- Y2ScZn (space group P4mm), lutetium on the yttrium site (LuY) (next to 1 Sc, 8 Y and 4 Zn), 1 of 16 replaced: r2SCAN+SOC density of electronic states g(E) within roughly 0.4 eV on either side of the Fermi level 1.164 states/eV per atom
- NbTi2Si2C5 (space group P3m1), germanium on the carbon site (GeC) (next to 3 Si and 1 Ti), 1 of 15 replaced: BEEF-vdW density of electronic states g(E) within roughly 0.4 eV on either side of the Fermi level 0.317 states/eV per atom
- RuPtO4 (space group P21/c), neutral B interstitial, 24-atom cell: OFR2 density of electronic states g(E) within roughly 0.4 eV on either side of the Fermi level 0.399 states/eV per atom
- Zr2Pt3Se10 (space group P-3m1): rVV10 density of electronic states g(E) within roughly 0.4 eV on either side of the Fermi level 0.208 states/eV per atom
- Hf4Co7Ge6 (space group Im-3m), Sb substituting for Co (6-fold site), 1 in 14: PBEsol density of electronic states g(E) within roughly 0.4 eV on either side of the Fermi level 0.706 states/eV per atom
- Y5SnSe4 (space group I4/m): HSE06 density of electronic states g(E) within roughly 0.4 eV on either side of the Fermi level 0.360 states/eV per atom
- AgCu4Bi (space group F-43m), Pt substituting for Ag, 1 in 4: PBEsol (remark: doubtful) density of electronic states g(E) within roughly 0.4 eV on either side of the Fermi level 0.294 states/eV per atom
- V6MnRu (space group Amm2), neutral vanadium on the manganese site, supercell of 32 atoms: HSE03 density of electronic states g(E) within roughly 0.4 eV on either side of the Fermi level 0.797 states/eV per atom
- Ag14GaSn (space group Amm2): rMS-RPBEl density of electronic states g(E) within roughly 0.4 eV on either side of the Fermi level 0.281 states/eV per atom
- Mg3La4Y (space group P4/mmm), strontium on the lanthanum site (SrLa) (13-fold site), 1 of 16 replaced: HSE06 density of electronic states g(E) within roughly 0.4 eV on either side of the Fermi level 0.978 states/eV per atom
- Ba2Pd3In (space group R-3m), neutral Pd-on-In antisite, 24-atom cell: HSE06 density of electronic states g(E) within roughly 0.4 eV on either side of the Fermi level 0.345 states/eV per atom
- Ti2Pd5 (space group P-1): r2SCAN density of electronic states g(E) within roughly 0.4 eV on either side of the Fermi level 0.671 states/eV per atom
- Sn5Ge7 (space group P-4m2): r2SCAN density of electronic states g(E) within roughly 0.4 eV on either side of the Fermi level 0.075 states/eV per atom
- Ru2Ir9Ni (space group P4/mmm), neutral Ni vacancy, 48-atom cell: MS-PBEl density of electronic states g(E) within roughly 0.4 eV on either side of the Fermi level 0.949 states/eV per atom
- Sc4Ir3Ag (space group P4/mmm), neutral iridium monovacancy (VIr) (8-fold site), supercell of 32 atoms: PBEsol density of electronic states g(E) within roughly 0.4 eV on either side of the Fermi level 0.597 states/eV per atom
- ordered Sc3In0.5Ga0.5 (space group P4/mmm), lithium on the gallium site (LiGa), 1 of 4 replaced: r2SCAN+SOC density of electronic states g(E) within roughly 0.4 eV on either side of the Fermi level 1.353 states/eV per atom
- Mn3Co3Ni4 (space group P4mm): rev-vdW-DF2+SOC density of electronic states g(E) within roughly 0.4 eV on either side of the Fermi level 1.474 states/eV per atom, highest spin magnetic moment among all atomic sites 1.637 μB, magnitude of the largest atomic orbital magnetic moment 0.083 μB
- Mg6Ir2Ag (space group P-3m1): OFR2 density of electronic states g(E) within roughly 0.4 eV on either side of the Fermi level 0.391 states/eV per atom
- L12 NbRu3, germanium on the niobium site (GeNb), x_Ge = 25%: r2SCAN+rVV10 density of electronic states g(E) within roughly 0.4 eV on either side of the Fermi level 1.040 states/eV per atom
- BaCaZn (space group P4/mmm), strontium on the barium site (SrBa), x_Sr = 12.5%: PBEsol density of electronic states g(E) within roughly 0.4 eV on either side of the Fermi level 0.913 states/eV per atom
- PtAuGa2 (space group P-3m1): PBEsol density of electronic states g(E) within roughly 0.4 eV on either side of the Fermi level 0.368 states/eV per atom, G_Hill 22.69 GPa, isotropic Young's modulus in the Voigt–Reuss–Hill (VRH) scheme 64.22 GPa, C11 130.6 GPa, C12 123.0 GPa, C13 91.38 GPa
- CaRhSi (space group P4/nmm), indium on the silicon site (InSi), 1 of 8 replaced: r2SCAN+rVV10 density of electronic states g(E) within roughly 0.4 eV on either side of the Fermi level 0.474 states/eV per atom
- TaPt2S3Se3 (space group P3m1), neutral tantalum monovacancy (VTa), supercell of 36 atoms: LDA density of electronic states g(E) within roughly 0.4 eV on either side of the Fermi level 0.270 states/eV per atom
- ordered Sn0.25Ge0.75 (space group C2), neutral tin monovacancy (VSn) (site 1 of 2), supercell of 36 atoms: PBEsol (remark: doubtful: it relaxed to a cell whose proportions differ from the given one's by over 8%) density of electronic states g(E) within roughly 0.4 eV on either side of the Fermi level 0.255 states/eV per atom